Computed values

Within r2SCAN+rVV10, 3R-niobium disulfide (R3m, rhombohedral) is found to have a calculated band gap of 0.12 eV. Experimentally, NbS2 (2H, P63/mmc) has a band gap of 0 eV (a metal, no gap).
Within DFT-HSE06, RaPtCm₂O₅ (P4/mbm, tetragonal) is found to have a calculated band gap of 4.01 eV.
beta-beryllium oxide was studied in GW (G0W0 from r2SCAN), where its calculated band gap equals 10.75 eV. Measurements on BeO (P63mc) find a band gap of 10.6 eV.
Within r2SCAN+rVV10, RbNa3Pa4S12 (Im-3) is found to have a calculated band gap of 1.99 eV.
CaB₂C₆ (Fmm2, orthorhombic) was studied in DFT-HSE06, where its calculated band gap equals 1.02 eV.
Within DFT-HSE06, arsenic oxychloride (AsOCl) (P2₁/c, monoclinic) is found to have a calculated band gap of 3.49 eV.
Within r2SCAN+U, CuMn2SnCl8 (P2/m) is found to have a calculated band gap of 0.00 eV.
Within DFT-HSE06, C15H8F5NO3 (P21) is found to have a calculated band gap of 4.42 eV.
Sr₄PS₂Cl (I4/mmm, tetragonal) was studied in DFT-HSE06, where its calculated band gap equals 1.95 eV.
W₃Lu₂Ba₆O₁₈ (R-3m, rhombohedral) was studied in DFT-HSE06, where its calculated band gap equals 4.11 eV.
LiMgCl3 (C2/m) was studied in DFT-HSE06, where its calculated band gap equals 7.01 eV.
BiCeTl₂S₄ (P2/m, monoclinic) was studied in r2SCAN+rVV10, where its calculated band gap equals 0.22 eV.
Within DFT-HSE06, UMgNa₂S₄ (P2/m, monoclinic) is found to have a calculated band gap of 2.37 eV.
Within DFT-HSE06, CsV₂O₁₃I₃ (Ima2, orthorhombic) is found to have a calculated band gap of 2.71 eV.
Within DFT-HSE06, zircon-type yttrium phosphate is found to have a calculated band gap of 7.83 eV. In experiments on it, the band gap is 8.1 eV.
Mn₂NiSe₄ (C2/m, monoclinic) was studied in DFT-HSE06, where its calculated band gap equals 0.00 eV.